First-principles data

TaPd<sub>2</sub>Au<sub>6</sub>(001) (#12), 12.2 Å film by DFT-PBEsol => work function Φ 5.03 eV
Sc<sub>2</sub>ZrO(10-10) (#194), 5.4 Å film by DFT (LDA) => calculated bandgap 0.00 eV
Hf<sub>4</sub>RuZn<sub>3</sub> (#123) by DFT-HSE06 => density of electronic states g(E) within roughly 0.2 eV on either side of the Fermi level 0.205 states/eV per atom
KNa2P (Pmmn), (010) surface, 12.8 Å film by PBEsol+D3(BJ)-ATM => ionization energy 2.65 eV
CdZnIn<sub>4</sub>O<sub>8</sub> (#12), neutral vacant O site (next to 3 In and 1 Zn), 28-atom cell by DFT-HSE06 => calculated largest energy gap near the Fermi level 1.065 eV, calculated HOMO-LUMO energy gap ΔE<sub>HL</sub> 1.065 eV
Mo<sub>6</sub>IrCu (#200), neutral Mo antisite on the Ir site, 32-atom cell by optB86b-vdW => density of electronic states g(E) within roughly 0.4 eV on either side of the Fermi level 0.948 states/eV per atom
Hf<sub>2</sub>Ti<sub>2</sub>Cr<sub>3</sub>N<sub>7</sub> (#160) by DFT-PBEsol => density of electronic states g(E) within roughly 0.4 eV on either side of the Fermi level 0.330 states/eV per atom, spin polarisation in the vicinity of the Fermi level -21.15 %, largest local spin magnetic moment μ<sub>spin</sub> 1.997 μB
Al<sub>6</sub>PAs<sub>3</sub>Sb<sub>2</sub> (#156), neutral vacant P site, 48-atom cell by DFT-r2SCAN => avg. 1NN radial relaxation around the defect (+ outward, − inward) -0.352 Å, maximum displacement of a host atom from its unrelaxed position 1.118 Å
PdNi<sub>5</sub>Se<sub>8</sub> (#119), neutral Se self-interstitial, 28-atom cell, from the pure elements by optPBE-vdW (remark: doubtful: it includes the strain energy of another functional's geometry) => formation energy E<sub>f</sub> 2.36 eV
LaPd6Cu6 (C2/m), neutral N interstitial, 26-atom cell by DFT-HSE06 => density of electronic states g(E) within roughly 0.4 eV on either side of the Fermi level 0.267 states/eV per atom
Hf4Pd2Ag3Au3 (I4mm) by DFT-r2SCAN => crystal density 14.27 g cm⁻³, mean nearest-neighbor separation 2.831 Å, lattice parameter a 4.958 Å, length of lattice vector c 17.43 Å, average bond length from Au to its 10 closest atoms 2.896 Å, average bond length from Ag to its 10 closest atoms 2.883 Å
FePdP(100) (#129), 9.0 Å film by r2SCAN+rVV10 => density of electronic states g(E) within roughly 0.2 eV on either side of the Fermi level 0.555 states/eV per atom, spin polarisation in the vicinity of the Fermi level -43.47 %, largest local spin magnetic moment μ<sub>spin</sub> 2.472 μB
GeO (#29), substitutional P impurity at the O site, 1 in 16 by DFT-HSE06 => calculated largest energy gap near the Fermi level 1.120 eV, calculated HOMO-LUMO energy gap ΔE<sub>HL</sub> 0.833 eV, total spin magnetic moment of the cell 1 μB, largest local spin magnetic moment μ<sub>spin</sub> 0.234 μB
BaPtAl<sub>2</sub>(11-20) (#160), 10.9 Å film by SevenNet-0 (machine-learned potential) => surface formation energy 0.68 J m⁻²
Ni4Al (Imma), (001) surface, 11.9 Å film by DFT-PBEsol => surface formation energy 2.45 J m⁻²
BaIr<sub>4</sub>Ge<sub>6</sub> (#121), neutral vacant Ge site (site 2 of 2), 33-atom cell by DFT-r2SCAN => avg. 1NN radial relaxation around the defect (+ outward, − inward) -0.016 Å, maximum displacement of a host atom from its unrelaxed position 2.695 Å